Simulation summary

Task: estimate the transition-state theory on r2SCAN+rVV10 (no better than guessing on published processes) result for the initial uptake of MoCl5 after the inhibitor trichloro(propyl)silane (100 Pa; a layer with a one-molecule gap in each cell wherever it stays) on clean Mo(110) compared with amorphous SiO2 with an OH density of 4.1 nm⁻² (at 10 Pa precursor) (remark: this method missed its lab check on sticking probabilities; first steps on ideal surfaces, not a film's selectivity; one patch of a glass that a learned potential made; the slab has a lower form; this approach missed its lab check on selectivity; uptake on Mo(110) may be too high; uptake on SiO2 may be too low).
Answer: log10 of the Mo(110)/SiO2 uptake rate ratio at 250 °C 1.0 and log10 of the Mo(110)/SiO2 uptake rate ratio at 400 °C 1.8